r2SCAN+rVV10 predicts that O2 adsorbed on the clean Re(0001) surface (coverage 0.95 × 10¹⁴ cm⁻², molecular state) (remark: at best metastable, as a reacted form is lower in r2SCAN+rVV10) has a shortest bond from adsorbate O to surface Re of 1.79 Å and a largest change in O-O bond length on adsorption of 0.057 Å.